Relaxed structures from a DFT study of Sn on Ga's site next to a vacancy of Ga in GaAs (F-43m)

They can include metastable forms and reference structures, such as a clean host or a free molecule. Learned potentials proposed many of the starting structures, and made any amorphous part.

A periodic cell (As128Ga126Sn, charge -2), relaxed in HSE06:
255
Lattice="-11.3671 11.3671 11.3671 11.3671 -11.3671 11.3671 11.3671 11.3671 -11.3671" pbc="T T T"
Ga 11.367 8.523 -8.516
Ga 8.523 11.368 -8.516
As 7.107 7.108 -7.105
As 12.795 7.104 -7.099
As 9.955 9.956 -7.101
As 7.103 12.796 -7.099
Ga 5.688 5.689 -5.67
Ga 11.368 5.686 -5.682
Ga 8.53 8.531 -5.685
Ga 5.685 11.369 -5.682
As 7.1 4.26 -4.257
As 12.787 4.262 -4.26
As 4.259 7.1 -4.257
As 9.948 7.108 -4.263
As 7.107 9.949 -4.263
As 4.261 12.788 -4.26
Ga 11.356 2.847 -2.837
Ga 17.053 2.844 -2.846
Ga 5.619 2.936 -2.772
Ga 2.935 5.62 -2.772
Ga 8.513 5.69 -2.845
Ga 14.21 5.685 -2.841
Ga 5.689 8.513 -2.845
Ga 11.37 8.532 -2.848
Ga 2.847 11.356 -2.838
Ga 8.532 11.371 -2.848
Ga 5.685 14.211 -2.841
As 7.065 1.43 -1.415
As 12.783 1.424 -1.419
As 18.475 1.426 -1.421
As 9.933 4.262 -1.419
As 15.632 4.264 -1.42
As 1.43 7.066 -1.415
As 7.091 7.091 -1.414
As 12.786 7.106 -1.422
As 4.262 9.934 -1.419
As 9.945 9.945 -1.422
As 1.423 12.784 -1.419
As 7.105 12.787 -1.422
As 4.264 15.633 -1.42
As 1.426 18.475 -1.422
As 1.682 1.682 -1.322
As 4.105 4.106 -1.278
Sn 0.083 0.083 -0.081
Ga 5.605 5.606 -0.085
Ga 11.356 0.005 0.005
Ga 17.049 0.005 -0.007
Ga 8.488 2.843 -0.001
Ga 14.206 2.845 -0.001
Ga 11.356 5.682 -0.006
Ga 2.842 8.488 -0.001
Ga 8.513 8.514 -0.012
Ga 0.004 11.357 0.005
Ga 5.681 11.357 -0.006
Ga 2.844 14.206 -0.001
Ga 0.005 17.049 -0.007
Ga 5.62 0.08 0.096
Ga 0.08 5.62 0.096
As 4.109 1.584 1.262
As 1.585 4.108 1.26
As 7.1 -1.41 1.415
As 12.786 -1.418 1.421
As 18.469 -1.414 1.421
As 9.933 1.423 1.418
As 15.631 1.425 1.42
As 7.064 4.255 1.412
As 12.783 4.264 1.42
As -1.41 7.101 1.415
As 4.255 7.064 1.412
As 9.936 7.099 1.418
As 1.423 9.934 1.418
As 7.098 9.937 1.419
As -1.419 12.787 1.421
As 4.263 12.784 1.42
As 1.424 15.631 1.42
As -1.415 18.469 1.421
As 1.506 -1.451 1.493
As -1.451 1.507 1.493
Ga 5.698 -2.828 2.848
Ga 11.37 -2.844 2.848
Ga 17.05 -2.841 2.844
Ga 8.516 -0.003 2.849
Ga 14.21 0.001 2.841
Ga 2.977 0.104 2.808
Ga 5.613 2.759 2.769
Ga 11.357 2.836 2.836
Ga 17.056 2.849 2.838
Ga 0.105 2.978 2.807
Ga 2.759 5.612 2.768
Ga -2.828 5.699 2.848
Ga 8.495 5.66 2.815
Ga 14.206 5.685 2.84
Ga -0.003 8.517 2.849
Ga 5.659 8.495 2.815
Ga 11.359 8.519 2.834
Ga -2.845 11.371 2.848
Ga 2.835 11.358 2.837
Ga 8.518 11.36 2.834
Ga 0.001 14.21 2.841
Ga 5.684 14.207 2.84
Ga -2.841 17.051 2.845
Ga 2.849 17.056 2.838
As 1.432 1.432 4.233
As 4.257 4.258 4.223
As 7.111 -4.264 4.266
As 12.79 -4.263 4.267
As 4.271 -1.417 4.268
As 9.949 -1.422 4.266
As 15.629 -1.418 4.263
As 7.095 1.428 4.252
As 12.786 1.421 4.262
As -1.417 4.272 4.268
As 9.936 4.259 4.252
As 15.631 4.266 4.263
As -4.264 7.112 4.266
As 1.428 7.096 4.252
As 7.095 7.095 4.251
As 12.787 7.107 4.262
As -1.423 9.95 4.266
As 4.259 9.936 4.252
As 9.943 9.944 4.257
As -4.263 12.791 4.267
As 1.42 12.787 4.262
As 7.106 12.787 4.262
As -1.419 15.63 4.263
As 4.266 15.631 4.263
Ga 5.692 -5.684 5.688
Ga 11.388 -5.696 5.703
Ga 2.854 -2.832 5.683
Ga 8.538 -2.849 5.693
Ga 14.218 -2.849 5.693
Ga 0.027 0.028 5.665
Ga 5.7 -0.001 5.681
Ga 11.372 -0.008 5.69
Ga 2.849 2.85 5.654
Ga 8.517 2.831 5.673
Ga 14.21 2.84 5.682
Ga -2.832 2.855 5.683
Ga -5.685 5.693 5.688
Ga -0.002 5.701 5.681
Ga 5.661 5.662 5.653
Ga 11.362 5.672 5.667
Ga -2.849 8.538 5.693
Ga 2.83 8.518 5.673
Ga 8.515 8.516 5.664
Ga -5.697 11.388 5.703
Ga -0.009 11.373 5.69
Ga 5.672 11.362 5.667
Ga 11.363 11.364 5.683
Ga -2.849 14.219 5.693
Ga 2.84 14.21 5.682
As 7.114 -7.103 7.109
As 12.804 -7.093 7.126
As 4.266 -4.263 7.107
As 9.957 -4.268 7.112
As 1.423 -1.414 7.099
As 7.113 -1.424 7.11
As 12.789 -1.429 7.111
As -1.415 1.425 7.1
As 4.264 1.424 7.094
As 9.947 1.42 7.104
As -4.264 4.267 7.107
As 1.423 4.265 7.094
As 7.099 4.261 7.094
As 12.787 4.263 7.101
As -7.103 7.115 7.109
As -1.424 7.114 7.11
As 4.261 7.1 7.094
As 9.94 7.093 7.088
As 1.419 9.948 7.104
As 7.093 9.94 7.088
As -4.268 9.958 7.112
As -7.094 12.805 7.126
As -1.429 12.79 7.111
As 4.262 12.788 7.101
Ga 8.554 -5.7 8.544
Ga 11.392 -2.87 8.55
Ga 5.693 -2.845 8.53
Ga 2.85 0.006 8.518
Ga 8.536 -0.007 8.531
Ga 5.683 2.838 8.517
Ga 11.37 2.836 8.524
Ga 0.005 2.851 8.518
Ga -2.846 5.694 8.529
Ga 2.837 5.684 8.517
Ga 8.521 5.674 8.515
Ga 14.211 5.686 8.521
Ga -0.008 8.536 8.531
Ga 5.674 8.521 8.516
Ga 11.387 8.506 8.485
Ga -5.7 8.555 8.544
Ga -2.871 11.393 8.55
Ga 2.835 11.371 8.524
Ga 8.505 11.388 8.485
As 7.115 -4.266 9.948
As 4.265 -1.42 9.945
As 9.954 -1.429 9.948
As 1.421 1.422 9.943
As 7.106 1.42 9.945
As -1.421 4.266 9.945
As 4.259 4.26 9.941
As 9.947 4.261 9.943
As -4.267 7.116 9.948
As 1.419 7.107 9.945
As 7.094 7.095 9.939
As 4.261 9.947 9.943
As 9.884 9.885 9.882
As -1.43 9.955 9.948
As 9.992 -7.1 9.952
As -7.1 9.993 9.952
Ga 8.534 -8.489 11.343
Ga -8.49 8.534 11.343
Ga 5.687 -5.677 11.369
Ga 2.841 -2.839 11.365
Ga 8.535 -2.847 11.378
Ga -0.001 0 11.363
Ga 5.684 0.002 11.37
Ga -2.84 2.841 11.365
Ga 2.84 2.841 11.367
Ga 8.526 2.84 11.368
Ga -5.677 5.688 11.369
Ga 0.001 5.685 11.37
Ga 5.676 5.677 11.366
Ga -2.848 8.536 11.377
Ga 2.839 8.527 11.368
Ga 8.501 8.502 11.382
As 7.108 -7.092 12.791
As 4.262 -4.258 12.789
As 1.419 -1.42 12.788
As 7.105 -1.419 12.789
As -1.421 1.42 12.788
As 4.262 1.423 12.791
As -4.258 4.262 12.789
As 1.422 4.263 12.791
As 7.105 4.263 12.788
As -7.093 7.109 12.791
As -1.419 7.106 12.789
As 4.262 7.105 12.788
Ga 5.681 -2.834 14.215
Ga 2.837 0.003 14.215
Ga 0.002 2.838 14.215
Ga 5.681 2.846 14.218
Ga -2.835 5.682 14.215
Ga 2.845 5.682 14.218
As 4.263 -1.413 15.635
As 1.424 1.424 15.637
As -1.414 4.264 15.635
As 4.264 4.265 15.638
Ga 2.838 -2.834 17.054
Ga -2.834 2.839 17.054
Ga 2.844 2.845 17.079
As 1.431 -1.404 18.475
As -1.404 1.432 18.475
Ga 2.792 0.07 19.932
Ga 0.069 2.793 19.932

A periodic cell (As128Ga126Sn, net moment 2 μB), relaxed in DD-r2SCAN (8.6% exact exchange):
255
Lattice="-11.3151 11.3151 11.3151 11.3151 -11.3151 11.3151 11.3151 11.3151 -11.3151" pbc="T T T"
Ga 11.309 8.48 -8.469
Ga 8.467 11.3 -8.463
As 7.071 7.071 -7.069
As 12.735 7.072 -7.066
As 9.904 9.904 -7.062
As 7.065 12.733 -7.062
Ga 11.315 5.656 -5.654
Ga 8.484 8.483 -5.652
Ga 5.652 11.311 -5.649
As 7.065 4.241 -4.237
As 12.73 4.243 -4.243
As 4.241 7.058 -4.235
As 9.899 7.07 -4.24
As 7.068 9.895 -4.238
As 4.241 12.729 -4.239
Ga 5.643 2.815 -2.813
Ga 11.313 2.829 -2.829
Ga 16.969 2.834 -2.834
Ga 8.483 5.652 -2.825
Ga 14.144 5.663 -2.833
Ga 5.653 8.475 -2.822
Ga 11.315 8.486 -2.827
Ga 2.828 11.31 -2.826
Ga 8.485 11.312 -2.826
Ga 5.659 14.143 -2.828
Ga 2.833 16.974 -2.832
As 7.06 1.408 -1.401
As 12.728 1.414 -1.415
As 18.384 1.418 -1.416
As 1.653 1.693 -1.35
As 4.242 4.236 -1.401
As 9.9 4.24 -1.413
As 15.557 4.246 -1.416
As 1.412 7.064 -1.414
As 7.065 7.06 -1.41
As 12.73 7.072 -1.414
As 4.241 9.895 -1.412
As 9.897 9.896 -1.413
As 1.415 12.727 -1.413
As 7.071 12.729 -1.414
As 4.245 15.56 -1.414
As 1.419 18.389 -1.414
Sn 0.085 0.085 -0.081
Ga 11.31 0.004 0.002
Ga 16.966 0.005 -0.002
Ga 8.474 2.833 0.001
Ga 14.141 2.831 -0.002
Ga 0.036 5.608 -0.003
Ga 5.651 5.632 0.022
Ga 11.314 5.656 -0.002
Ga 2.831 8.471 0.002
Ga 8.483 8.479 0.004
Ga 0.003 11.31 0.002
Ga 5.656 11.311 -0.001
Ga 11.313 11.313 0.001
Ga 2.83 14.142 -0.002
Ga 0.005 16.97 -0.003
Ga 5.58 0.086 0.06
As 4.115 1.615 1.294
As 7.047 -1.383 1.408
As 12.727 -1.412 1.414
As 18.379 -1.412 1.416
As 9.894 1.415 1.413
As 15.556 1.416 1.417
As 1.49 4.197 1.379
As 7.069 4.229 1.436
As 12.728 4.243 1.415
As -1.395 7.05 1.41
As 4.245 7.066 1.423
As 9.9 7.067 1.415
As 1.416 9.894 1.412
As 7.07 9.898 1.413
As -1.412 12.728 1.414
As 4.241 12.728 1.413
As 1.416 15.559 1.415
As -1.408 18.386 1.416
As 1.501 -1.446 1.484
As -1.467 1.486 1.479
Ga 5.664 -2.812 2.829
Ga 11.312 -2.826 2.828
Ga 16.967 -2.833 2.834
Ga 8.478 0.001 2.831
Ga 14.14 -0.002 2.832
Ga 2.931 0.108 2.794
Ga 5.62 2.768 2.798
Ga 11.312 2.824 2.825
Ga 16.969 2.832 2.831
Ga 0.061 2.871 2.838
Ga 2.838 5.625 2.823
Ga 8.484 5.65 2.827
Ga -2.823 5.66 2.828
Ga 14.142 5.659 2.829
Ga 0.006 8.475 2.827
Ga 5.657 8.482 2.829
Ga 11.315 8.483 2.825
Ga -2.825 11.312 2.828
Ga 2.825 11.312 2.825
Ga 8.483 11.315 2.824
Ga 0 14.142 2.83
Ga 5.655 14.144 2.825
Ga -2.83 16.97 2.833
Ga 2.832 16.975 2.826
As 7.072 -4.239 4.241
As 4.251 -1.394 4.237
As 9.9 -1.413 4.242
As 15.556 -1.418 4.249
As 1.428 1.411 4.245
As 7.074 1.417 4.247
As 12.729 1.414 4.244
As 4.264 4.235 4.246
As 9.902 4.239 4.242
As 15.557 4.247 4.247
As -1.408 4.252 4.248
As -4.241 7.073 4.244
As 1.418 7.061 4.24
As 7.072 7.068 4.243
As 12.73 7.075 4.245
As -1.412 9.895 4.241
As 4.239 9.898 4.239
As 9.898 9.898 4.235
As -4.241 12.727 4.241
As 1.414 12.728 4.243
As 7.068 12.73 4.237
As -1.415 15.558 4.247
As 4.243 15.56 4.242
Ga 2.834 -2.811 5.65
Ga 11.318 5.649 5.649
Ga 8.485 8.484 5.648
Ga 5.648 11.317 5.647
Ga 11.309 11.309 5.649
Ga 5.658 -5.653 5.655
Ga 8.488 -2.829 5.658
Ga 14.138 -2.837 5.663
Ga 0.011 0.008 5.661
Ga 5.669 0.002 5.661
Ga 11.314 -0.002 5.658
Ga -2.822 2.828 5.661
Ga 2.836 2.838 5.656
Ga 8.486 2.826 5.658
Ga 14.143 2.828 5.658
Ga -5.658 5.663 5.661
Ga 0.004 5.664 5.666
Ga 5.658 5.652 5.659
Ga -2.83 8.49 5.661
Ga 2.831 8.481 5.656
Ga -5.66 11.318 5.658
Ga -0.002 11.313 5.657
Ga -2.832 14.139 5.661
Ga 2.828 14.146 5.655
Ga -5.661 16.966 5.66
As 7.072 -7.07 7.069
As 4.244 -4.236 7.067
As 9.902 -4.245 7.07
As 1.416 -1.413 7.075
As 7.077 -1.416 7.077
As 12.728 -1.418 7.074
As -1.413 1.413 7.076
As 4.245 1.415 7.072
As 9.903 1.413 7.074
As -4.241 4.247 7.072
As 1.415 4.244 7.076
As 7.074 4.241 7.075
As 12.731 4.243 7.073
As -7.07 7.082 7.077
As -1.416 7.077 7.076
As 4.243 7.069 7.074
As 9.897 7.06 7.059
As -4.245 9.906 7.074
As 1.413 9.898 7.07
As 7.057 9.895 7.058
As -1.417 12.727 7.075
As 4.241 12.731 7.07
As 9.897 12.73 7.055
Ga 11.336 8.463 8.447
Ga 8.458 11.335 8.445
Ga 8.494 -5.664 8.486
Ga 14.128 -5.687 8.498
Ga 5.661 -2.829 8.487
Ga 11.315 -2.835 8.487
Ga 2.833 0.003 8.487
Ga 8.49 -0.002 8.489
Ga -0.001 2.833 8.49
Ga 5.658 2.826 8.487
Ga 11.318 2.826 8.486
Ga -2.833 5.666 8.491
Ga 2.826 5.659 8.489
Ga 8.489 5.652 8.486
Ga -5.671 8.512 8.498
Ga -0.002 8.491 8.491
Ga 5.651 8.487 8.486
Ga -2.838 11.32 8.496
Ga 2.827 11.317 8.484
As 9.84 9.843 9.83
As 9.92 -7.087 9.878
As 7.076 -4.248 9.899
As 4.245 -1.415 9.901
As 9.904 -1.418 9.902
As 1.412 1.413 9.902
As 7.075 1.413 9.902
As -1.418 4.248 9.903
As 4.241 4.241 9.901
As 9.904 4.242 9.902
As -4.251 7.085 9.901
As 1.412 7.074 9.903
As 7.066 7.066 9.897
As -7.08 9.947 9.902
As -1.418 9.905 9.903
As 4.24 9.902 9.901
Ga 8.471 -8.449 11.293
Ga 5.652 -5.65 11.314
Ga 2.827 -2.826 11.314
Ga 8.498 -2.842 11.312
Ga 5.663 -0.004 11.315
Ga -2.829 2.829 11.315
Ga 2.827 2.828 11.317
Ga 8.489 2.827 11.316
Ga -5.653 5.659 11.315
Ga -0.007 5.664 11.317
Ga 5.653 5.653 11.317
Ga -8.451 8.484 11.292
Ga -2.847 8.507 11.319
Ga 2.826 8.489 11.317
Ga 8.465 8.466 11.335
As 7.063 -7.062 12.733
As 4.24 -4.24 12.73
As 1.414 -1.414 12.729
As 7.08 -1.423 12.729
As -1.415 1.414 12.728
As 4.246 1.412 12.729
As -4.243 4.243 12.728
As 1.411 4.246 12.729
As 7.075 4.243 12.728
As -7.062 7.073 12.732
As -1.425 7.084 12.728
As 4.242 7.072 12.728
Ga 5.658 -2.829 14.143
Ga 2.828 0.001 14.144
Ga 0 2.828 14.144
Ga 5.66 2.828 14.143
Ga -2.831 5.662 14.142
Ga 2.828 5.657 14.143
As 4.245 -1.413 15.557
As 1.415 1.416 15.559
As -1.417 4.245 15.553
As 4.244 4.242 15.554
As 1.412 7.072 15.554
Ga 2.83 -2.822 16.976
Ga -2.833 2.831 16.965
Ga 2.832 2.832 16.975
Ga 0 5.656 16.968
As 1.418 -1.398 18.387
As 4.239 1.409 18.385
As 1.4 4.237 18.378
Ga 2.775 0.059 19.831
Ga 0.036 2.765 19.807

A periodic cell (As128Ga126Sn, charge -1, net moment 1 μB), relaxed in DD-r2SCAN (8.6% exact exchange):
255
Lattice="-11.3151 11.3151 11.3151 11.3151 -11.3151 11.3151 11.3151 11.3151 -11.3151" pbc="T T T"
Ga 11.298 8.47 -8.465
Ga 8.473 11.313 -8.472
As 7.072 7.075 -7.073
As 12.734 7.067 -7.065
As 9.902 9.908 -7.065
As 7.065 12.736 -7.064
Ga 11.313 5.655 -5.653
Ga 8.484 8.488 -5.655
Ga 5.654 11.315 -5.654
Ga 5.659 5.663 -5.648
As 12.729 4.242 -4.241
As 4.238 7.053 -4.225
As 9.902 7.075 -4.243
As 7.071 9.903 -4.242
As 4.24 12.728 -4.239
Ga 11.306 2.832 -2.825
Ga 16.972 2.833 -2.835
Ga 5.601 2.925 -2.783
Ga 8.474 5.664 -2.833
Ga 14.142 5.661 -2.83
Ga 5.659 8.476 -2.831
Ga 11.314 8.49 -2.83
Ga 2.831 11.304 -2.825
Ga 8.486 11.316 -2.829
Ga 5.657 14.144 -2.828
Ga 2.832 16.973 -2.833
Ga 2.914 5.577 -2.746
As 7.058 1.44 -1.438
As 12.726 1.417 -1.414
As 18.387 1.42 -1.416
As 9.89 4.244 -1.415
As 15.559 4.247 -1.416
As 1.43 7.027 -1.402
As 7.065 7.067 -1.411
As 12.728 7.073 -1.415
As 4.24 9.889 -1.413
As 9.899 9.901 -1.414
As 1.414 12.725 -1.414
As 7.07 12.728 -1.413
As 4.243 15.559 -1.413
As 1.416 18.389 -1.417
As 1.683 1.648 -1.314
As 4.125 4.076 -1.26
Ga 5.589 5.602 -0.087
Ga 5.635 0.04 -0.025
Ga 11.311 0.002 0.003
Ga 16.968 0.006 -0.006
Ga 8.465 2.83 0.001
Ga 14.142 2.832 -0.002
Ga 11.307 5.656 -0.004
Ga 2.831 8.455 0.002
Ga 8.477 8.48 -0.009
Ga 0.003 11.306 0.003
Ga 5.653 11.306 -0.005
Ga 2.83 14.14 -0.002
Ga 0.004 16.97 -0.005
Ga 0.094 5.575 0.085
As 1.588 4.074 1.296
As 7.057 -1.393 1.406
As 12.728 -1.413 1.416
As 18.38 -1.409 1.415
As 9.896 1.418 1.411
As 15.557 1.417 1.415
As 4.234 1.452 1.398
As 12.727 4.244 1.413
As 7.057 4.265 1.393
As 4.238 7.037 1.408
As -1.39 7.051 1.407
As 9.898 7.073 1.411
As 1.415 9.889 1.411
As 7.065 9.894 1.412
As -1.412 12.727 1.413
As 4.243 12.726 1.414
As 1.417 15.558 1.413
As -1.415 18.38 1.414
As 1.473 -1.466 1.472
As -1.457 1.501 1.492
Ga 5.661 -2.816 2.825
Ga 11.316 -2.829 2.834
Ga 16.969 -2.829 2.833
Ga 8.48 0.007 2.826
Ga 14.145 -0.002 2.832
Ga 2.846 0.063 2.837
Ga 11.312 2.824 2.827
Ga 16.974 2.835 2.825
Ga 5.638 2.861 2.81
Ga 0.077 2.966 2.806
Ga 2.746 5.607 2.765
Ga -2.819 5.673 2.832
Ga 8.474 5.652 2.814
Ga 14.142 5.659 2.826
Ga -0.003 8.478 2.832
Ga 5.636 8.463 2.805
Ga 11.312 8.484 2.822
Ga -2.831 11.317 2.832
Ga 2.822 11.307 2.822
Ga 8.478 11.31 2.821
Ga 0 14.143 2.827
Ga 5.659 14.141 2.828
Ga -2.833 16.969 2.833
Ga 2.832 16.972 2.828
As 7.074 -4.237 4.243
As 12.729 -4.244 4.249
As 4.248 -1.402 4.242
As 9.897 -1.413 4.243
As 15.555 -1.418 4.25
As 1.394 1.441 4.24
As 7.061 1.423 4.232
As 12.729 1.412 4.245
As 9.896 4.241 4.234
As 15.558 4.245 4.243
As 4.226 4.267 4.231
As -4.246 7.079 4.244
As 1.418 7.07 4.239
As 7.065 7.069 4.235
As 12.729 7.073 4.24
As -1.415 9.903 4.243
As 4.238 9.893 4.232
As 9.897 9.9 4.235
As -4.243 12.731 4.243
As 1.415 12.728 4.241
As 7.076 12.73 4.245
As -1.411 15.557 4.241
As 4.247 15.559 4.245
As -1.423 4.257 4.258
Ga 2.837 2.836 5.645
Ga 11.314 5.649 5.644
Ga 5.647 5.654 5.647
Ga 2.82 8.484 5.65
Ga 8.479 8.482 5.641
Ga 5.645 11.312 5.64
Ga 5.664 -5.656 5.66
Ga 11.334 -5.67 5.678
Ga 2.829 -2.819 5.658
Ga 8.495 -2.834 5.665
Ga 14.151 -2.844 5.674
Ga 0.008 0.016 5.657
Ga 5.664 0.008 5.659
Ga 11.318 -0.008 5.663
Ga -2.827 2.838 5.661
Ga 8.483 2.83 5.652
Ga 14.146 2.827 5.657
Ga -5.657 5.662 5.657
Ga -0.003 5.675 5.657
Ga -2.833 8.495 5.661
Ga -5.668 11.334 5.668
Ga -0.004 11.318 5.658
Ga 11.309 11.313 5.652
Ga 2.826 14.144 5.656
Ga -2.833 14.15 5.66
As 7.082 -7.068 7.076
As 12.75 -7.067 7.096
As 4.247 -4.239 7.07
As 9.91 -4.249 7.079
As 1.414 -1.409 7.073
As 7.077 -1.414 7.072
As 12.729 -1.426 7.08
As -1.416 1.418 7.075
As 4.243 1.418 7.072
As 9.899 1.412 7.07
As -4.247 4.247 7.076
As 1.413 4.247 7.066
As 7.067 4.244 7.068
As 12.729 4.243 7.07
As -1.418 7.081 7.078
As 4.239 7.073 7.069
As 9.894 7.059 7.055
As -4.246 9.91 7.072
As 1.413 9.903 7.072
As 7.057 9.896 7.054
As -7.059 12.744 7.085
As -1.416 12.732 7.071
As 4.242 12.73 7.069
As -4.241 15.559 7.068
Ga 11.332 8.465 8.443
Ga 8.46 11.337 8.443
Ga 8.516 -5.674 8.504
Ga 11.339 -2.861 8.51
Ga 5.666 -2.831 8.49
Ga 2.834 0.003 8.487
Ga 8.495 -0.007 8.492
Ga 0.003 2.836 8.483
Ga 5.66 2.826 8.486
Ga 11.317 2.825 8.485
Ga -2.831 5.664 8.488
Ga 2.825 5.658 8.482
Ga 8.485 5.651 8.482
Ga -5.665 8.5 8.487
Ga -0.004 8.494 8.49
Ga 5.648 8.487 8.482
Ga -2.841 11.33 8.492
Ga 2.824 11.319 8.484
As 9.823 9.828 9.827
As 9.949 -7.076 9.91
As 7.084 -4.248 9.9
As 4.247 -1.415 9.901
As 9.91 -1.426 9.901
As 1.414 1.415 9.899
As 7.076 1.411 9.901
As -1.416 4.246 9.9
As 4.238 4.239 9.899
As 9.901 4.241 9.899
As -4.248 7.079 9.9
As 1.413 7.075 9.9
As 7.058 7.06 9.895
As -7.085 9.927 9.875
As -1.419 9.909 9.9
As 4.24 9.903 9.9
Ga 8.485 -8.45 11.293
Ga 5.658 -5.649 11.315
Ga 2.827 -2.827 11.315
Ga 8.505 -2.844 11.324
Ga -0.002 0 11.313
Ga 5.662 -0.003 11.319
Ga -2.827 2.827 11.314
Ga 2.826 2.827 11.317
Ga 8.488 2.826 11.317
Ga 5.648 5.649 11.317
Ga -5.649 5.655 11.315
Ga -0.002 5.661 11.316
Ga -8.449 8.481 11.291
Ga -2.836 8.498 11.314
Ga 2.827 8.487 11.316
Ga 8.454 8.458 11.333
As 7.071 -7.058 12.732
As 4.242 -4.238 12.73
As 1.414 -1.412 12.729
As 7.079 -1.42 12.728
As -1.415 1.414 12.73
As 4.244 1.414 12.731
As -4.238 4.242 12.732
As 1.412 4.245 12.732
As 7.07 4.241 12.729
As -7.062 7.068 12.731
As -1.419 7.079 12.731
As 4.241 7.072 12.73
Ga 5.656 -2.822 14.147
Ga 2.825 0.004 14.148
Ga 0 2.827 14.148
Ga -2.825 5.658 14.148
Ga 5.654 2.832 14.15
Ga 2.829 5.656 14.151
As 4.244 -1.407 15.56
As 1.416 1.419 15.563
As -1.408 4.246 15.565
As 4.243 4.245 15.563
Ga 2.827 -2.824 16.97
Ga -2.819 2.827 16.98
Ga 2.832 2.83 16.992
As 4.243 -4.238 18.385
As 1.419 -1.404 18.379
As -1.393 1.424 18.396
Ga 2.772 0.065 19.815
Ga 0.074 2.782 19.845
Sn 0.057 0.079 22.541
